First-principles data

Within r2SCAN+U+rVV10, monoclinic V5O4H(OH) (space group Cm) is found to have a magnetic moment of 0.00 μ_B/atom.
monoclinic Y4Bi2O9 (space group C2/m) was studied in r²SCAN, where its magnetic moment equals 0.00 μ_B/atom.
orthorhombic CoMn2O5(OH) (space group Pmn21) was studied in r2SCAN+U, where its magnetic moment equals 0.00 μ_B/atom.
tetragonal BaMn2Sb2 (space group I4/mmm) was studied in r²SCAN, where its magnetic moment equals 0.00 μ_B/atom.
Within PBE, hexagonal iron monoantimonide (space group P63/mmc) is found to have a magnetic moment of 0.00 μ_B/atom.
Within r²SCAN, tetragonal SrMgMn2O4 (space group I-42m) is found to have a magnetic moment of 0.00 μ_B/atom.
orthorhombic YVB4 (space group Pbam) was studied in r²SCAN, where its magnetic moment equals 0.00 μ_B/atom.
AgBa2BiO6 (space group R-3) was studied in PBE, where its magnetic moment equals 0.00 μ_B/atom.
orthorhombic RbCuSc2Se4 (space group Cmcm) was studied in r2SCAN+rVV10, where its magnetic moment equals 0.00 μ_B/atom.
cubic PtPb2 (space group Pa-3) was studied in r²SCAN, where its magnetic moment equals 0.00 μ_B/atom.
CrRuSb4 (space group P2/m) was studied in r2SCAN+rVV10, where its magnetic moment equals 0.00 μ_B/atom.
tetragonal RbVNiAs2 (space group P4/nmm) was studied in r²SCAN, where its magnetic moment equals 0.00 μ_B/atom.